First-principles data

Within r²SCAN+rVV10, LiPbI3 (lithium lead triiodide) (R-3) is found to have an atomic volume of 37 Å³ per atom. Within DFT (r2SCAN), the Zn interstitial in TlTb5Te4 (I4/m) (remark: 4f moments left out) is found to have a binding energy of a single interstitial Zn atom of -2.08 eV, an intercalation voltage for one added Zn atom of -1.04 V, a ΔV_rel(Zn_i) of 19.7 Å^3 and a change in total magnetization of the cell upon insertion of one Zn atom of 0.00 μB. Within DFT (r2SCAN), a dilute Ba solute in Zr4CN3 (R-3m) is found to have a solution energy of Ba on the Zr site of 2.77 eV, an enthalpy of solution of Ba substituting for Zr at the solubility limit of 3.33 eV and a relaxation volume of Ba on the Zr site of 14.5 Å^3. Within hybrid DFT (HSE06), Sn5W8O22 (P6_3/m) is found to have a calculated E_gap of 2.4 eV. SiSe2 (silicon(IV) selenide) (Fdd2) was studied in r²SCAN+rVV10, where its mass density equals 3.74 g/cm^3, its formation energy with respect to competing phases equals 16 meV/atom and its cohesive energy (E_coh) equals 3.90 eV per atom. Experiment gives SiSe2 (Ibam) a density of 3.65 g/cm³. Experiment gives SiSe2 (phase not stated) a cohesive energy of 3.61 eV per atom (heats of formation). The (20-1) surface of Zr5N2 (C2/c) was studied in RPBE, where its RPBE molecular adsorption energy of H2O equals -0.71 eV. Within r²SCAN, against HSE06's band edges, the Mg interstitial in La2O2(O2) (C2/m) is found to have a position of the defect's donor level below E_CBM of 3.87 eV. Within DFT (r2SCAN), KAgZrS3 (P2_1/m) is found to have a r2SCAN-calculated ε_inf of 6.05. InAsSe (Pbam) was studied in HSE06 with spin-orbit coupling, where its minimum direct gap minus fundamental gap from HSE06 with spin-orbit coupling equals 0.14 eV and its HSE06 band gap reduction due to spin-orbit coupling equals 0.01 eV. keithconnite (Pd20Te7) was studied in r²SCAN+rVV10, where its bulk modulus B0 equals 135 GPa. the Ba8Sr7WO4(O2)14 (11-1) surface (P1) was studied in DFT (r2SCAN) (remark: perhaps lowered by a distortion), where its specific surface energy equals 0.3 J m⁻². the Cu2ZnSnTe3Se (111) surface (P1) was studied in r²SCAN+rVV10, where its specific surface energy equals 0.6 J m⁻². PtPb2 (I4/mcm) was studied in DFT (PBEsol), where its net magnetization equals 0.0 Bohr magnetons per atom. Within DFT (r2SCAN), MgCdSn2P4 (I-4) is found to have a calculated direct gap Eg^dir of 1.32 eV. Within DFT (r2SCAN), kagome CoSn is found to have a largest atomic magnetic moment of 1.11 μB, a magnetisation μ0M of 0.00 T, an absolute value of the spin polarization at EF of 0.00 % and an E(lowest non-FM order) − E(FM) of -26.6 meV per magnetic atom. Within derived from HSE06, and from the study of doping limits (r²SCAN+rVV10, against HSE06's band edges), Ba2CdSe3 (Pnma) is found to have an energy difference between the n-type and p-type doping limits of 2.60 eV.